r²SCAN+D3(BJ) predicts that the (110) face of NaH (space group Fm-3m) (10.2 Å thick) (remark: doubtful: it includes the strain energy of another functional's geometry) has a surface energy σ of 0.65 J m-2.
DFT (PBEsol) gives the (001) face of theta-Al2O3 (5.5 Å thick) an average distance from each atom to its closest neighbor of 1.753 Å, a distance between the top and bottom atomic planes of the slab of 4.281 Å and a minimum interatomic distance of 1.718 Å.